Q: What does LDA (VWN) give for tetragonal Ca4AsTe2Cl (I4/mmm) (remark: doubtful)?
A: The directionally averaged hole effective mass (harmonic mean) is 0.613 m₀.

Task: estimate the rVV10 result for As4Se3 (R-3m).
Answer: minimum optical phonon frequency ω_min at the Γ point (imaginary modes negative) 15.11 cm-1